Computed values

compound; symmetry; theory; result
orthorhombic Mn₂La₃N₅; Immm; r²SCAN with spin-orbit coupling, self-consistent; "magnetic anisotropy energy density K calculated self-consistently with r²SCAN 1.11 MJ/m³; magnetocrystalline anisotropy energy per magnetic site in r2SCAN with self-consistent spin-orbit coupling 0.508 meV"
rhombohedral Hf₄La₃N₃; R-3m; DFT (r2SCAN); heat of formation -1.03 eV per atom